First-principles data

MoSe2 on PtTeS was studied in r²SCAN+rVV10, where its binding energy E<sub>b</sub> equals 16.8 meV Å⁻², its interlayer distance d equals 3.37 Å and its interfacial dipole shift equals -0.256 eV.

a LaOI/WSe<sub>2</sub> heterobilayer was studied in r²SCAN+rVV10, where its binding energy E<sub>b</sub> equals 12.9 meV Å⁻², its interlayer distance d equals 3.70 Å and its interfacial dipole shift equals -0.0642 eV.

Within r²SCAN+rVV10, a Sb<sub>2</sub>Te<sub>3</sub>/MoS<sub>2</sub> heterobilayer is found to have a binding energy E<sub>b</sub> of 16.0 meV Å⁻², an interlayer distance d of 3.50 Å and an interfacial dipole shift of -0.124 eV.

a SrFI/MoSe<sub>2</sub> heterobilayer was studied in r²SCAN+rVV10, where its binding energy E<sub>b</sub> equals 11.9 meV Å⁻², its interlayer distance d equals 3.70 Å and its interfacial dipole shift equals -0.0963 eV.

an InOBr/HfS<sub>2</sub> heterobilayer was studied in r²SCAN+rVV10, where its binding energy E<sub>b</sub> equals 11.1 meV Å⁻², its interlayer distance d equals 3.36 Å and its interfacial dipole shift equals -0.0472 eV.

Within r²SCAN+rVV10, MoO3 on BiOI (remark: unreliable, as it has next to no gap) is found to have a binding energy E<sub>b</sub> of 8.26 meV Å⁻², an interlayer distance d of 3.18 Å and an interfacial dipole shift of 0.513 eV.

Within r²SCAN+rVV10, a MoTeS/PtTeS heterobilayer is found to have a binding energy E<sub>b</sub> of 16.9 meV Å⁻², an interlayer distance d of 3.22 Å and an interfacial dipole shift of -0.123 eV.

Within r²SCAN+rVV10, a MgI<sub>2</sub>/BiTeI heterobilayer is found to have a binding energy E<sub>b</sub> of 9.33 meV Å⁻², an interlayer distance d of 3.78 Å and an interfacial dipole shift of -0.0516 eV.

a HfS<sub>2</sub>/ZrSSe heterobilayer was studied in r²SCAN+rVV10, where its binding energy E<sub>b</sub> equals 13.8 meV Å⁻², its interlayer distance d equals 3.37 Å and its interfacial dipole shift equals -0.0126 eV.

MoSTe on WSSe was studied in r²SCAN+rVV10, where its binding energy E<sub>b</sub> equals 18.0 meV Å⁻², its interlayer distance d equals 3.80 Å and its interfacial dipole shift equals -0.0472 eV.

a HfNI/Bi<sub>2</sub>Te<sub>3</sub> heterobilayer was studied in r²SCAN+rVV10, where its binding energy E<sub>b</sub> equals 14.1 meV Å⁻², its interlayer distance d equals 3.74 Å and its interfacial dipole shift equals -0.107 eV.

Within r²SCAN+rVV10, a SnSe<sub>2</sub>/PbI<sub>2</sub> heterobilayer is found to have a binding energy E<sub>b</sub> of 10.1 meV Å⁻², an interlayer distance d of 3.58 Å and an interfacial dipole shift of 0.0778 eV.

Within r²SCAN+rVV10, HfS2 on HfNI is found to have a binding energy E<sub>b</sub> of 14.8 meV Å⁻², an interlayer distance d of 3.56 Å and an interfacial dipole shift of 0.0997 eV.

ZrNCl on GaS was studied in r²SCAN+rVV10, where its binding energy E<sub>b</sub> equals 12.6 meV Å⁻², its interlayer distance d equals 3.38 Å and its interfacial dipole shift equals -0.0472 eV.

a SnS<sub>2</sub>/MgAl<sub>2</sub>S<sub>4</sub> heterobilayer was studied in r²SCAN+rVV10, where its binding energy E<sub>b</sub> equals 12.2 meV Å⁻², its interlayer distance d equals 3.49 Å and its interfacial dipole shift equals 0.0503 eV.

In2Se3-oct on In2Se3-tet was studied in r²SCAN+rVV10 (remark: unreliable, as it has next to no gap), where its binding energy E<sub>b</sub> equals 12.1 meV Å⁻², its interlayer distance d equals 3.48 Å and its interfacial dipole shift equals 0.217 eV.